At the r2SCANh level, TiZn8Ag16Si7Se32 (I-4) shows a density of 5.37 g/cm^3 and a decomposition energy ΔEd (compound minus competing phases) of 10 meV atom⁻¹.
At the r2SCAN meta-GGA level, Rh4NaGe6 (I-42m) shows a density of 7.60 g/cm^3, a decomposition energy ΔEd (compound minus competing phases) of 25 meV atom⁻¹, an E_coh per atom of 4.62 eV/atom and a DOS at the Fermi level of 0.19 per eV per atom.
According to r2SCAN meta-GGA, Ga7BiGd24O48 (Cm) has a density of 7.76 g/cm^3, a decomposition energy ΔEd (compound minus competing phases) of 18 meV atom⁻¹ and an E_coh per atom of 6.49 eV/atom.
Measurements on CoZr3 (PuBr3 (BRe3) type, Cmcm) find a density of 7.07 g/cm³. According to r2SCAN meta-GGA, CoZr3 (P-3m1) has a density of 6.64 g/cm^3, a decomposition energy ΔEd (compound minus competing phases) of 307 meV atom⁻¹, an E_coh per atom of 5.30 eV/atom and a DOS at the Fermi level of 0.83 per eV per atom.
At the r2SCAN meta-GGA level, ScHf6N (C2/c) shows a density of 11.68 g/cm^3, a decomposition energy ΔEd (compound minus competing phases) of 30 meV atom⁻¹, an E_coh per atom of 6.44 eV/atom and a DOS at the Fermi level of 0.69 per eV per atom.
At the r2SCAN meta-GGA level, PtGd2BaO5 (P4/mbm) shows a density of 9.31 g/cm^3, a decomposition energy ΔEd (compound minus competing phases) of -16 meV atom⁻¹ and an E_coh per atom of 6.21 eV/atom.
According to r2SCAN meta-GGA, V4Ag3O12 (P1) has a density of 4.91 g/cm^3, a decomposition energy ΔEd (compound minus competing phases) of 31 meV atom⁻¹ and an E_coh per atom of 5.12 eV/atom.
At the r2SCAN meta-GGA level, RuMg7Li8Rb8O16 (Cm) shows a density of 3.72 g/cm^3, a decomposition energy ΔEd (compound minus competing phases) of 72 meV atom⁻¹ and an E_coh per atom of 4.01 eV/atom.